Calculated properties

Q: What does DFT (PBEsol) give for MgLaGa$_2$ in P4/mmm, #123?
A: The density of states within about 0.2 eV of the Fermi energy is 0.457 states/eV per atom, the G$_H$ is 38.12 GPa, the E$_{VRH}$ is 93.63 GPa, the elastic constant C$_{11}$ is 98.76 GPa, the elastic constant C$_{12}$ is 19.71 GPa and the elastic constant C$_{13}$ is 44.77 GPa.

Q: What does DFT (PBEsol) give for Zr$_2$ZnAl in Pmmm, #47?
A: The isotropic Poisson ratio (VRH) is 0.322, the longitudinal wave velocity of the polycrystalline aggregate is 5.211 km/s, the transverse elastic wave velocity in the polycrystal is 2.672 km/s and the Debye temperature from elastic wave velocities is 338.4 K.

Q: What does DFT (PBEsol) give for SrLaAuSTe$_2$ in Cmcm, #63 (remark: doubtful)?
A: The average electron effective mass is 0.43 m_0.

Q: What does rVV10 give for ordered TiS$_{1.5}$Te$_{0.5}$ in P3m1, #156?
A: The softest optical mode frequency at q = 0 (negative if unstable) is 30.52 cm^-1.

Q: What does PET-MAD-S 1.6+D3(BJ) (machine-learned potential) give for SrGa$_2$S$_2$Se$_2$ in Cccm, #66 (remark: without LO-TO splitting)?
A: The highest Γ-point phonon frequency is 381 cm^-1.

Task: estimate the r2SCAN meta-GGA result for BaMgSe$_2$O$_6$ in R$\bar{3}$, #148.
Answer: calculated bandgap energy 4.8 eV

Q: What does HSE06 hybrid DFT give for MgNi in P4/mmm (remark: without LO-TO splitting)?
A: The highest Γ-point phonon frequency is 280 cm^-1.

Q: What does HSE12 give for GaAl$_5$N$_5$P in P3m1, #156 (under biaxial strain of +2% in the (0001) plane)?
A: The density of states within about 0.4 eV of the Fermi energy is 0.015 states/eV per atom.

Q: What does PET-OMat-S (machine-learned potential) give for CePdP in P63/mmc?
A: The cell volume per atom is 20 Å^3/atom.

Task: estimate the PET-OMat-S (machine-learned potential) result for Cu4SiGeSe6 in Cm.
Answer: cell volume per atom 22 Å^3/atom

Task: estimate the HSE06 hybrid DFT result for β-SrCN$_2$ (at a pressure of 8 GPa).
Answer: calculated bandgap energy 4.7 eV

As measured, VN (Fm-3m) has a shear modulus of 159 GPa (isotropic average). As measured, VN (NaCl type, Fm-3m) has a Young's modulus of 357 GPa.
Q: What does r2SCAN meta-GGA give for WC-type VN in P$\bar{6}$m2, #187?
A: The density of states within about 0.4 eV of the Fermi energy is 0.197 states/eV per atom, the G$_H$ is 277.2 GPa, the E$_{VRH}$ is 660.3 GPa, the elastic constant C$_{11}$ is 667.5 GPa, the elastic constant C$_{12}$ is 199.8 GPa and the elastic constant C$_{13}$ is 134.2 GPa.

Task: estimate the DFT (PBEsol) result for RbCsSc2S4 in P-6m2.
Answer: elastic constant C$_{13}$ 28.24 GPa, elastic constant C$_{33}$ 106.7 GPa, elastic constant C$_{44}$ 30.50 GPa, isotropic Poisson ratio (VRH) 0.246, longitudinal wave velocity of the polycrystalline aggregate 4.976 km/s and transverse elastic wave velocity in the polycrystal 2.888 km/s

Task: estimate the DFT-LDA result for Na3Ti2CoO6 in C2/m (remark: doubtful: it includes the strain energy of another functional's geometry).
Answer: enthalpy of formation -2.5 eV atom⁻¹

Task: estimate the PET-OMat-S+D3(BJ) (machine-learned potential) result for GaAl$_3$BP$_5$ in R3m, #160 (under biaxial strain of +2% in the (0001) plane).
Answer: cell volume per atom 19 Å^3/atom

Task: estimate the r2SCAN meta-GGA result for Sc$_3$LaAl$_8$ in P3m1, #156.
Answer: cell volume per atom 19 Å^3/atom